DFT results

Compound; System; Theory; Remark; C_Q(⁶⁷Zn) [MHz]; Asymmetry parameter η of the electric field gradient tensor
amorphous InGaZnO₄ quenched at 270 K/ps; "Zn atom (bonded to 4 O; 3.74 Å from the defect) at an O vacancy (charge 0; the missing O was bonded to 1 In and 2 Ga; nearest metals Ga at 1.4 Å, Ga at 1.5 Å, In at 2.3 Å, In at 3.3 Å and In at 3.7 Å)"; r2SCAN meta-GGA; "such values missed their lab check; a learned potential made the glass; includes a lasting rearrangement of the glass"; 32.7; 0.50